Computed values

crystal  symmetry  functional  result
Mn3CoAl4  P4/mmm  MACE-MPA-0 (machine-learned potential)  formation energy -0.4 eV/atom
Cs3K2AuSb2  R-3m  hybrid DFT (HSE06)  volume 42 Å^3/atom